Computed values

Mo4RuB4 (C2/m) was studied in r2SCAN meta-GGA, where its net magnetization equals 0.00 μ_B/atom. Within r2SCAN meta-GGA, Ir8Rh8Sc6Ge7 (Fm-3m) is found to have a net magnetization of 0.00 μ_B/atom. Within r²SCAN+rVV10, TaSnGaS5 (P1) (remark: the magnetic order is undecided) is found to have a net magnetization of 0.01 μ_B/atom. ScMgN (P3m1) was studied in r2SCAN meta-GGA, where its net magnetization equals 0.00 μ_B/atom. Within r²SCAN+rVV10, NiBi2S5 (P2/m) is found to have a net magnetization of 0.00 μ_B/atom. TiSeF8 (P21/c) was studied in r2SCAN meta-GGA, where its net magnetization equals 0.00 μ_B/atom. PaThAcO6 (Imm2) was studied in r2SCAN meta-GGA, where its net magnetization equals 0.00 μ_B/atom. Au3YO6 (P21/c) was studied in r2SCAN meta-GGA, where its net magnetization equals 0.00 μ_B/atom.